Computed values

DFT (r2SCAN) run on NaReF6 (Fm-3m) finished: volume per atom = 18 Å³ per atom
r2SCAN+D3(BJ) run on monoclinic Hf2TiTaS2Te5Se (Pm, monoclinic) finished: volume per atom = 27 Å³ per atom